DFT results

crystal  space group  functional  result
C6H5BF2O2  P21/c  r2SCAN+rVV10  field gradient Vzz (B) 2.98 ×10²¹ V/m²; field gradient's asymmetry (B) 0.31; quadrupole coupling size (B) 2.92 MHz; highest NQR line (B) 1.49 MHz
NiV(BO3)2  P-1  r2SCAN+U shifted to the HSE06 gap  refractive index at 589 nm (at 47° from c) 2.14; refractive index at 589 nm (at 28° from b) 2.21; refractive index at 589 nm (at 18° from a) 2.25
hexagonal YScAl  #189  r²SCAN  electrons per atom (filled shells, Y 4d) 2.1; band centre from the Fermi level (filled shells, Y 4d) -1.35 eV; electrons per atom (filled shells, Sc 3d) 1.7; band centre from the Fermi level (filled shells, Sc 3d) -1.04 eV; electrons per atom (filled shells, Al 3p) 2.7; band centre from the Fermi level (filled shells, Al 3p) -1.49 eV
tetragonal La₅Sc₄Pt₄  #87  r²SCAN  computed band gap with spin-orbit coupling 0.00 eV
monoclinic K₃Er₂SbTe₆  #12  r2SCAN+rVV10  energy of formation -1.3 eV/atom
cubic ordered Sr₀.₇₅Ca₀.₂₅O  #221  r²SCAN  distance to the next valence band 0.00 eV
monoclinic Ir₂Al₉  #14  r²SCAN  mean interband ε2 from 800 to 2500 nm 34
orthorhombic YZr₂  #63  r²SCAN  mean Bader basin volume (Y) 19.8 Å³; mean Bader basin volume (Zr) 29.4 Å³